Computed values

Compound & Case & Functional & Remark & Initial-state In 1s core-level shift (CLS) from the mean In binding energy in the defect-free film [eV] & ΔEB(In 1s, initial state) with respect to the same site in the defect-free cell [eV] \\
\hline
amorphous oxide of In and Zn in the atomic ratio 1:1 & In atom (bonded to 6 O; 3.70 Å from the defect) at an O vacancy holding two H (charge 0; as two H on metals; the missing O was bonded to 2 In and 2 Zn; nearest metals Zn at 2.0 Å, In at 2.1 Å, Zn at 2.5 Å, In at 2.7 Å and In at 3.4 Å) & DFT (r2SCAN) & not checked against measurements; a learned potential made the glass; the structure isn't a minimum in HSE06; with the core hole its sign may differ & -0.15 & -0.03 \\
amorphous oxide of In and Ga in the atomic ratio 2:1 & In atom (bonded to 6 O; 3.74 Å from the defect) at an O vacancy holding two H (charge 0; as two H on metals; the missing O was bonded to 2 In and 1 Ga; nearest metals Ga at 1.9 Å, In at 2.0 Å, In at 2.1 Å, In at 3.4 Å and In at 3.8 Å) & DFT (r2SCAN) & not checked against measurements; a learned potential made the glass; the structure isn't a minimum in HSE06; includes a lasting rearrangement of the glass; with the core hole its sign may differ & 0.21 & -0.33 \\
amorphous 3:1:1 indium-gallium-zinc oxide & In atom (with a share of the trapped electrons; neighbours O at 2.14, 2.14 and 2.17 Å; nearest metal Ga at 2.65 Å; 1.52 Å from the defect) at an O vacancy (charge 0; the missing O was bonded to 1 In and 2 Ga; nearest metals In at 1.5 Å, Ga at 1.6 Å, Ga at 2.4 Å, Zn at 2.7 Å and In at 3.4 Å) & DFT (r2SCAN) & not checked against measurements; a learned potential made the glass; with the core hole its sign may differ & 0.48 & 0.57 \\
amorphous In-Ga-Zn oxide (In:Ga:Zn = 1:3:2) & In atom (bonded to 5 O; to 6 O without the defect; 3.57 Å from the defect) at an O vacancy (charge +2; the missing O was bonded to 3 Ga; nearest metals Ga at 1.9 Å, Ga at 2.1 Å, Ga at 2.4 Å, Ga at 3.3 Å and Ga at 3.3 Å) & DFT (r2SCAN) & not checked against measurements; a learned potential made the glass; includes a lasting rearrangement of the glass; without the cell's charged background, about 0.2 eV higher per unit of positive charge; with the core hole its sign may differ & 0.41 & -0.06 \\
amorphous In-Zn oxide (In:Zn = 1:3) & In atom (with a share of the trapped electrons; neighbours O at 2.14, 2.15, 2.26 and 2.42 Å; nearest metal In at 2.84 Å; 2.02 Å from the defect) at an O vacancy holding one H (charge -1; as H on metal; the missing O was bonded to 3 In and 1 Zn; nearest metals In at 1.6 Å, In at 2.0 Å, Zn at 2.3 Å, In at 2.7 Å and In at 3.6 Å) & DFT (r2SCAN) & not checked against measurements; a learned potential made the glass; it may ionize in a larger cell; metals trap two of the electrons, and in HSE06 such forms are almost never as stable as charge +1; without the cell's charged background, about 0.2 eV higher per unit of positive charge; with the core hole its sign may differ & 0.04 & -0.02 \\
am-InGaZnO₄ & In atom (bonded to 5 O; 3.27 Å from the defect) at an O vacancy with one H 2.7 Å away (charge -1; as H on metal; the missing O was bonded to 1 In and 3 Zn; the metals nearest to the vacant site are In at 1.4 Å, Zn at 2.2 Å, Zn at 2.4 Å, Zn at 3.0 Å and In at 3.2 Å) & DFT (r2SCAN) & not checked against measurements; a learned potential made the glass; metals trap two of the electrons, and in HSE06 such forms are almost never as stable as charge +1; includes a lasting rearrangement of the glass; without the cell's charged background, about 0.2 eV higher per unit of positive charge; with the core hole its sign may differ & 0.30 & -0.03 \\
amorphous 2:1:3 indium-gallium-zinc oxide & In atom (bonded to 5 O; 3.93 Å from the defect) at an O vacancy (charge 0; the missing O was bonded to 3 In and 1 Zn; nearest metals Zn at 1.9 Å, In at 1.9 Å, In at 2.1 Å, In at 2.3 Å and Ga at 3.3 Å) & DFT (r2SCAN) & not checked against measurements; a learned potential made the glass; with the core hole its sign may differ & 0.31 & 0.06 \\
amorphous 1:1:2 indium-gallium-zinc oxide & In atom (bonded to 4 O; to 5 O without the defect; 2.22 Å from the defect) at an O vacancy (charge 0; the missing O was bonded to 2 In and 1 Ga; nearest metals Ga at 1.5 Å, In at 1.7 Å, In at 2.2 Å, Ga at 3.3 Å and Ga at 3.5 Å) & DFT (r2SCAN) & not checked against measurements; a learned potential made the glass; with the core hole its sign may differ & 0.36 & 0.27 \\